DFT results

TaMnRuSi (F-43m) was studied in r2SCAN, where its states at the Fermi level equals 0.013 per eV per atom.
Cs2Sc2UTe6 (C2/m) was studied in r2SCAN+rVV10, where its electrons per atom (filled shells, Cs 5p) equals 6.0, its band centre from the valence band top (filled shells, Cs 5p) equals -9.12 eV, its electrons per atom (filled shells, Sc 3d) equals 1.6, its electrons per atom (filled shells, U 6d) equals 2.4, its electrons per atom (filled shells, U 5f) equals 2.9 and its band centre from the valence band top (filled shells, U 5f) equals -0.69 eV.
Within r2SCAN, Y2HfRh5B2 (P4/mbm) is found to have a unscreened plasma energy of free electrons of 3.53 eV, a least unscreened plasma energy over polarisations of 2.01 eV, a lowest plasmon of 12.98 eV, a sunlight absorbed by an opaque piece of 47 %, a daylight through a 10 nm film of 33 % and a width of hyperbolic range of 0.00 eV.
PdPt7Bi2P2 (I4/mmm) was studied in r2SCAN, where its states at the Fermi level equals 0.52 per eV per atom.
Within HSE06, Ba2LaAlS5 (Cmc21) is found to have a calculated band gap of 2.97 eV.
RaYbSi4N7 (P6_3mc) was studied in HSE06, where its calculated band gap equals 3.54 eV.
Within r2SCAN+rVV10, SrLaCu2 (R3m) (remark: metallic, and in good metals electrons carry most of the heat) is found to have a bulk over shear modulus of 3.10, a longitudinal sound speed of 2.94 km/s, a transverse sound speed of 1.40 km/s, a mean sound speed of 1.57 km/s, a Debye temperature of 152 K and a minimum lattice thermal conductivity of 0.34 W/(m K).
HoNiSn2 (Pnma) was studied in r2SCAN, where its volume equals 21.3 Å³/atom.